Calculated properties

At the HISS level, a (110) slab of Zr-Cu-In compound ZrCu2In (about 9 Å thick, with Au for the outermost Cu) shows a calculated bandgap of 0.00 eV.
At the r²SCAN level, Zn substituting for Cu in L12 AuCu3 in Pm-3m (1 in 24) (remark: doubtful) shows an energy of substitution of -0.31 eV.
According to r²SCAN, the (001) face of Ge1 Si3 in Pmmn, No. 59 (10.9 Å film, hydrogen-capped) has a calculated smallest valence-to-conduction band gap at the same k-point of 1.388 eV.
According to HSE, the (10-10) face of MgCd2Se3 (magnesium cadmium selenide) in P-3m1, No. 164 (13.7 Å film) has a calculated smallest valence-to-conduction band gap at the same k-point of 1.476 eV.
According to BEEF-vdW, substitutional Sb on the Ta site (Sb_Ta) (site 1 of 3) in 4H(a)-TaSe2 (1 in 12) has an average DOS within approximately ±0.4 eV of the Fermi level of 0.625 states/eV per atom.
According to r2SCAN+D3(BJ), Bi substituting for W (next to 6 Se) in TaWSSe3 in P3m1 (1 in 6) has an energy of substitution of 4.24 eV.
At the TM level, the (110) face of γ-FeSi2 (5.7 Å film) shows a γ_surf of 1.93 J/m².
According to HISS, the (010) face of Cl2 Si1 Sr3 in Immm, No. 71 (13.2 Å film) (remark: doubtful: it includes the strain energy of another functional's geometry) has a γ_surf of 0.18 J/m².
According to HISS+SOC, the (10-10) face of AuRhO2 (gold rhodium oxide) in P63/mmc, No. 194 (10.6 Å film) has a conduction band minimum below the vacuum level of 4.03 eV.
According to DFT-LDA, the (101) face of Ba-Mg-Zn compound Ba3Mg2Zn in P4/mmm, No. 123 (11.7 Å film) (remark: doubtful: it includes the strain energy of another functional's geometry) has a γ_surf of 0.82 J/m².
At the SOGGA level, substitutional Y on the Pt site (Y_Pt) in A15 Ti3Pt (1 in 8) shows an energy of substitution of 4.65 eV.
According to BLYP+D3(BJ), Bi4 O3 S3 in Cc, No. 9 has an effective mass of electrons of 0.93 m₀.